Simulation summary

Crystal, System, Functional, Remark, Result
clean Si(111)-2×2 with adatoms, "reaction SiH3CH3(g) → SiH3* + CH3* (dissociative adsorption; SiH3 goes to the Si rest atom and CH3 to the Si adatom) at an adatom and the nearest rest atom (bare Si and bare Si), slab area 1.54 nm² per cell", RPBE//r2SCAN+rVV10, not checked against measurements, adsorption energy E_ads of the reactant (negative = exothermic) 0.13 eV; reaction energy ΔE (separated reactants → product) -1.38 eV
α-cristobalite SiO2(101) with 4.9 single silanols per nm², "reaction O-SiH2(NHtBu)* + H → O-SiH2* + tBuNH2 (ligand's removal by a hydrogen atom; following O-H* + SiH2(NHtBu)2 → O-SiH2(NHtBu)* + tBuNH2; the grafted Si is bonded to one O of the surface), 1.63 nm² cell", HSE06-D3(BJ)//r2SCAN+rVV10 with a CCSD(T) cluster correction, not checked against measurements, "E_ads before reaction (negative = bound) -0.02 eV; reaction energy ΔE, separated reactants → separated products 0.63 eV"